Calculated properties

ordered Mg$_{0.5}$Zn$_{0.5}$O in Pmm2, ordered, space group P-4m2 by rigid-ion Morse (force field) -> energy relative to the ordered Pm structure 0.259 meV/atom
ordered Ga$_{0.5}$Al$_{0.5}$N in R3m, ordered, space group R3m, 25% unlike pairs by PBE+D3(BJ) (remark: doubtful: it includes the strain energy of another functional's geometry) -> energy relative to the ordered Pm structure 3.985 meV/atom